Computed values

## SiO2(101) surface (α-cristobalite) bearing 4.9 OH/nm² as single silanols, reaction O-Cu(acac)* + HCOOH → O-Cu(O2CH)* + Hacac (co-reactant's ligand exchange; following O-H* + Cu(acac)2 → O-Cu(acac)* + Hacac; the grafted Cu is bonded to one O of the surface), A = 1.63 nm² per surface cell
ωB97M-V//r²SCAN+rVV10 results
remark: not checked against measurements
precursor-state adsorption energy before reaction (negative = bound): -1.01 eV
reaction energy from separated reactants to separated products: 1.08 eV
energy of the separated products relative to the separated reactants, at the best site found: 0.53 eV
energy of the adsorbed products relative to the separated reactants, before desorption: -0.22 eV
E_des of the gaseous product: 1.29 eV

## hydroxylated α-Al2O3(0001), with 15.3 bridging OH per nm², reaction O-H* + Al(iBu)3 → O-Al(iBu)2* + isobutane (first ligand exchange), 1.37 nm² cell
HSE06-D3(BJ)//r²SCAN+rVV10 results
remark: not checked against measurements
energy of adsorption of the unreacted species (exothermic taken as negative): -1.95 eV
reaction energy from separated reactants to separated products: -2.96 eV
E(separated products) − E(separated reactants) at the best site found: -3.11 eV
reaction energy ΔEr before product desorption, referenced to the separated reactants: -3.47 eV
desorption energy E_des of the gaseous product: 0.51 eV

## clean β2(2×4)-reconstructed InAs(001), reaction HCl(g) → Cl* + H* (dissociative adsorption) at the two atoms of one dimer (bare As and bare As), one of the top dimers, in-plane cell area 2.96 nm²
HSE06-D3(BJ)//r²SCAN+rVV10 results
remark: not checked against measurements
precursor-state adsorption energy before reaction (negative = bound): -0.38 eV
overall reaction energy, from the separated reactants to the product: 0.51 eV

## clean (110) facet of In0.5Ga0.5As, etch step CHF3(g) → CHF2 (on 1 As) + F (on 1 Ga) (CHF3 breaking its C-F bond), simulation cell of 1.46 nm²
r²SCAN+rVV10 results
remark: not checked against measurements; the alloy is an ordered stand-in
adsorption energy of the pre-reaction complex (negative if exothermic): -0.31 eV
energy of the product state with respect to the non-interacting reactants: -0.72 eV

## HfF4 surface with (100) orientation, ligand transfer F* + Si(CH3)3(NMe2) → NMe2* + SiF(CH3)3, which hands NMe2 to a top Hf atom (originally bonded to 6 F), surface area of 1.52 nm² per cell
RPBE//r²SCAN+rVV10 results
remark: not checked against measurements
adsorption energy of the unreacted molecule (negative = exothermic): 0.26 eV
reaction energy from the separated reactants to the separated products: -0.03 eV
ΔE from separated reactants to adsorbed products, prior to desorption: 0.65 eV
desorption energy (E_des) of the gas-phase product: -0.68 eV

## β-Si3N4(10-10) with NH2 and NH coverages of 4.5 and 4.5 nm⁻², etch step (*N)2SiF2 + H2O(g) → (*N)SiF2(OH) + *NH (H2O breaking the Si-N back bond; once the site has reacted with 1 HF), simulation cell of 1.32 nm²
HSE06-D3(BJ)//r²SCAN+rVV10 with a ωB97M-V cluster correction results
remark: not checked against measurements
adsorption energy of the pre-reaction complex (negative if exothermic): -0.68 eV
energy of the product state with respect to the non-interacting reactants: -0.38 eV

## clean Ge(001)-2×1, reaction SnH4(g) → SnH3* + H* (dissociative adsorption; SnH3 goes to the Ge atom and H to the Sn atom) at neighbouring atoms of two dimers in one row (bare Ge and bare Sn), 2.56 nm² cell
r²SCAN+rVV10 results
remark: not checked against measurements
precursor-state adsorption energy before reaction (negative = bound): -0.52 eV
overall reaction energy, from the separated reactants to the product: -0.03 eV
reaction energy relative to the separated reactants, product at the best site found: -1.44 eV

## Ge(110):H, reaction CH3(g) + H* → CH4(g) (abstraction by a radical) at a surface Ge atom, A = 1.36 nm² per surface cell
RPBE//r²SCAN+rVV10 results
remark: not checked against measurements
precursor-state adsorption energy before reaction (negative = bound): 0.04 eV
reaction energy from separated reactants to separated products: -1.72 eV
energy of the adsorbed products relative to the separated reactants, before desorption: -1.69 eV
E_des of the gaseous product: -0.03 eV

## amorphous AlOF (a-AlOF), ligand transfer F* + In(CH3)3 → CH3* + InF(CH3)2, which hands CH3 to a top Al atom (originally bonded to 4 F and 2 O), surface area of 1.39 nm² per cell
rev-vdW-DF2//r²SCAN+rVV10 results
remark: not checked against measurements; one site of one small amorphous model; the starting site has a lower form
adsorption energy of the unreacted molecule (negative = exothermic): -1.32 eV
reaction energy from the separated reactants to the separated products: 0.95 eV
ΔE from separated reactants to adsorbed products, prior to desorption: 0.04 eV
desorption energy (E_des) of the gas-phase product: 0.91 eV

## 2×1-reconstructed Si0.5Ge0.5(100) surface, one H per dimer atom, etch step (*Ge)2(*SiH)GeH + I(g) → (*Ge)2(*SiH)Ge• + HI(g) (I• taking H), surface area of 1.22 nm² per cell
rev-vdW-DF2//r²SCAN+rVV10 results
remark: not checked against measurements; one random arrangement of the alloy; without the halogen atom's spin-orbit coupling
adsorption energy of the unreacted molecule (negative = exothermic): -0.74 eV

## (0001) face of 4H-SiC with one hydrogen atom bonded to every surface silicon atom, etch step (*C)3Si• + CF4(g) → (*C)3SiF + CF3(g) (the dangling bond taking F from CF4), simulation cell of 0.98 nm²
RPBE//r²SCAN+rVV10 results
remark: not checked against measurements; on the hexagonally stacked one of this polytype's two terraces
adsorption energy of the pre-reaction complex (negative if exothermic): 0.02 eV
reaction energy from separated reactants to separated products: -0.95 eV
reaction energy before product desorption (relative to isolated reactants): -0.86 eV
desorption energy of the gas-phase product: -0.10 eV

## α-AlF3(01-12) at its fivefold site, ligand transfer F* + TiCl4 → Cl* + TiFCl3, which hands Cl to a top Al atom (originally bonded to 5 F; already with 1 Cl in place of as many F), 1.92 nm² cell
RPBE//r²SCAN+rVV10 results
remark: not checked against measurements
adsorption energy of the unreacted molecule (negative = exothermic): 0.07 eV

## β-ZrF4(100) slab with one ZrF4 unit added, ligand transfer F* + AlCl(CH3)2 → Cl* + AlF(CH3)2, which hands Cl to the added Zr atom (originally bonded to 6 F; already with 1 Cl in place of as many F), surface area of 1.54 nm² per cell
HSE06-D3(BJ)//r²SCAN+rVV10 results
remark: not checked against measurements
adsorption energy of the unreacted molecule (negative = exothermic): -1.58 eV
reaction energy from the separated reactants to the separated products: 0.24 eV
ΔE from separated reactants to adsorbed products, prior to desorption: -1.43 eV
desorption energy (E_des) of the gas-phase product: 1.67 eV
reaction energy from the separated reactants to the separated products, in the surface's lowest form found: 0.05 eV

## hydroxylated β-Ga2O3(010) with 5.8 terminal and 5.8 bridging OH/nm², reaction O-H* + Ta(NMe2)5 → O-Ta(NMe2)4* + HNMe2 (first ligand exchange), A = 1.37 nm² per surface cell
r²SCAN+rVV10 results
remark: not checked against measurements
precursor-state adsorption energy before reaction (negative = bound): -1.16 eV
energy of the separated products relative to the separated reactants, at the best site found: -1.51 eV

## InP(001)-(2×2), H-covered, reaction GaCl3(g) + H* → GaCl2* + HCl(g) (exchange with a surface group; the molecule's Cl atom bonds to the surface group's H atom, and the rest of the molecule stays on the surface) at a surface P atom, dimers with one H each, 1.39 nm² simulation cell
HSE06-D3(BJ)//r²SCAN+rVV10 results
remark: not checked against measurements
precursor-state adsorption energy before reaction (negative = bound): -2.09 eV
reaction energy from separated reactants to separated products: 0.12 eV
energy of the adsorbed products relative to the separated reactants, before desorption: -0.30 eV
E_des of the gaseous product: 0.42 eV

## Si(111), with one H on each top Si atom, etch step Cl2(g) → Cl (on a further Si) + Cl (on a further Si), with the surface's Si-Si and Si-Si parted, and Si-H formed (the first reaction of Cl2 near the Si-Si back bond of (*Si)2SiCl2; once the site has reacted with 1 HCl), 1.15 nm² cell
r²SCAN+rVV10 results
remark: not checked against measurements
adsorption energy of the unreacted molecule (negative = exothermic): -0.25 eV
reaction energy ΔEr from the isolated reactants to the product: -1.01 eV

## clean InN(0001) with a 2×2 In-adatom reconstruction, reaction SiH2Cl2(g) → SiH2Cl* + Cl* (dissociative adsorption; SiH2Cl goes to the In adatom and Cl to the In rest atom) at an adatom and the nearest rest atom (bare In and bare In), A = 1.30 nm² per surface cell
HSE06-D3(BJ)//r²SCAN+rVV10 results
remark: not checked against measurements
precursor-state adsorption energy before reaction (negative = bound): -0.78 eV

## hydroxylated hexagonal-phase La2O3 (0001) (OH coverage = 10.0 nm⁻²), reaction O-Ta(NMe2)4* + H2O → O-Ta(NMe2)3(OH)* + HNMe2 (co-reactant's ligand exchange; following O-H* + Ta(NMe2)5 → O-Ta(NMe2)4* + HNMe2; the grafted Ta is bonded to one O of the surface), A = 1.20 nm² per surface cell
r²SCAN+rVV10 results
remark: not checked against measurements
precursor-state adsorption energy before reaction (negative = bound): -0.89 eV
reaction energy from separated reactants to separated products: -0.47 eV
energy of the separated products relative to the separated reactants, at the best site found: -1.23 eV
energy of the adsorbed products relative to the separated reactants, before desorption: -1.03 eV
E_des of the gaseous product: 0.56 eV

## hydroxylated anatase TiO2(001) carrying 4.7 singly coordinated OH per nm², etch step *Ti + *OH + HI(g) → *Ti-I + H2O(g) (HI turning OH into H2O), surface area of 1.28 nm² per cell
RPBE//r²SCAN+rVV10 results
remark: not checked against measurements
adsorption energy of the unreacted molecule (negative = exothermic): -0.04 eV
reaction energy from the separated reactants to the separated products: 1.49 eV
E_rxn at the best site found, isolated reactants to isolated products: 0.19 eV
ΔE from separated reactants to adsorbed products, prior to desorption: 0.26 eV

## a-HfO2 with 6.7 OH/nm², reaction O-AlMe2* + H2O → O-AlMe(OH)* + CH4 (co-reactant's ligand exchange; following O-H* + AlMe3 → O-AlMe2* + CH4; the grafted Al is bonded to one O and one OH of the surface), A = 1.19 nm² per surface cell
r²SCAN+rVV10 results
remark: not checked against measurements; one patch of a glass that a learned potential made
precursor-state adsorption energy before reaction (negative = bound): -0.82 eV
energy of the separated products relative to the separated reactants, at the best site found: -2.17 eV

## fluorinated monoclinic ZrO2(-111), with 18.0 F per nm², ligand transfer F* + BCl3 → Cl* + BFCl2, which hands Cl to a top Zr atom (originally bonded to 5 F and 3 O; already with 1 Cl in place of as many F), 1.33 nm² cell
rev-vdW-DF2//r²SCAN+rVV10 results
remark: not checked against measurements; the starting surface has a lower form; the surface is metastable, as it has a lower form
adsorption energy of the unreacted molecule (negative = exothermic): -0.34 eV
reaction energy from the separated reactants to the separated products, in the surface's lowest form found: -0.01 eV

## bare GaP(110), etch step CHF3(g) → CHF2 (on 1 P) + F (on 1 Ga) (CHF3 breaking its C-F bond), 1.25 nm² cell
ωB97M-V//r²SCAN+rVV10 results
remark: not checked against measurements
adsorption energy of the unreacted molecule (negative = exothermic): -0.34 eV
reaction energy ΔEr from the isolated reactants to the product: -0.96 eV

## hydroxylated bixbyite Y2O3(111), with 3.1 bridging OH per nm², reaction OH* + MeOH → OMe* + H2O (surface group's replacement), 1.94 nm² cell
HSE06-D3(BJ)//r²SCAN+rVV10 results
remark: not checked against measurements
energy of adsorption of the unreacted species (exothermic taken as negative): -1.19 eV

## clean AlSb (110) facet, reaction Si2H6(g) → SiH3* + SiH3* (dissociative adsorption; SiH3 goes to the Sb atom and SiH3 to the Al atom) at two bonded surface atoms (bare Al and bare Sb), A = 1.61 nm² per surface cell
rev-vdW-DF2//r²SCAN+rVV10 results
remark: not checked against measurements
precursor-state adsorption energy before reaction (negative = bound): -0.60 eV
overall reaction energy, from the separated reactants to the product: -0.78 eV